First-principles data

According to PBE, rhombohedral Zr4WC5 [R-3m] (uniaxially strained by +2.4% along [0001]) has a near-Fermi-level density of states (DOS, window half-width ≈ 0.2 eV) of 0.226 states/eV per atom.
At the PW91 level, a sheet of Re2SSe3 shows a near-Fermi-level density of states (DOS, window half-width ≈ 0.2 eV) of 0.236 states/eV per atom.
According to PBEsol, WMo2 [P-3m1] (+3% uniaxial strain along [0001], other dimensions held) has a near-Fermi-level density of states (DOS, window half-width ≈ 0.2 eV) of 0.570 states/eV per atom, a mean Fermi speed of 7.343 10⁵ m/s, a strain energy per atom of 17.89 meV per atom and a tension-positive uniaxial stress of 11.91 GPa.
According to WC, rhombohedral Ta3W2C5 [R-3m] (remark: doubtful) has a near-Fermi-level density of states (DOS, window half-width ≈ 0.2 eV) of 0.333 states/eV per atom.